Formula & System & Functional & Remark & Segregation energy relative to a substitutional site in bulk IrAl (negative = favorable segregation) [eV] \\
\hline
titanium atom replacing iridium at the Σ3 [1-10](111) symmetric tilt grain boundary in IrAl of CsCl type & on the most open Ir site of the GB, 1 solute/0.62 nm² & r2SCAN meta-GGA & not checked against measurements & -0.44 \\